DFT results

r2SCAN gives Rh3Cu6In2Sn (C2/m) a mean density of states in a window of roughly ±0.4 eV centred on EF of 0.292 states/eV per atom, a highest zone-center phonon frequency of the computed cell of 236.1 cm⁻¹ and an enthalpy of mixing ΔH_mix from the P4/mmm end members RhCu2In and RhCu2Sn of -8.718 meV atom⁻¹.

HSE06 predicts that monoclinic tin carbide (Cm, monoclinic) has a mean density of states in a window of roughly ±0.4 eV centred on EF of 0.115 states/eV per atom.

r2SCAN gives monoclinic GaAuCuCa2 (Cm, monoclinic) a mean density of states in a window of roughly ±0.4 eV centred on EF of 0.456 states/eV per atom, a highest zone-center phonon frequency of the computed cell of 208.6 cm⁻¹ and an enthalpy of mixing ΔH_mix from the Immm end members Ca2Cu2Ga and Ca2Au2Ga of -20.88 meV atom⁻¹.

vdW-DF-C09 predicts that orthorhombic GaAu2Ta (Cmmm, orthorhombic) has a mean density of states in a window of roughly ±0.4 eV centred on EF of 0.486 states/eV per atom.